First-principles data

[LDA] ordered In0.75Ga0.25N in Cm, monoclinic (remark: doubtful: it includes the strain energy of another functional's geometry): energy of mixing from InN and GaN in the P63mc structure = 43.89 meV/atom